PdSnAs2 (space group C2/m) by HSE => computed band gap with SOC 0.00 eV
BaEr$_2$CoO$_5$ (space group Pnma, no. 62) by r²SCAN+U => net magnetic moment excluding 4f moments 0.00 μB per formula unit